DFT results

- InScAl2N4 (R-3m): PET-OMAD-S (machine-learned potential) c44 122.1 GPa, ν (Hill average) 0.231, isotropic aggregate VP 8.493 km s⁻¹, transverse acoustic velocity vT in polycrystalline form 5.023 km s⁻¹, θD from elastic constants 767.5 K
- calcium cyanamide (CaCN2) (R-3m): DFT (PBEsol) incompressibility 75 GPa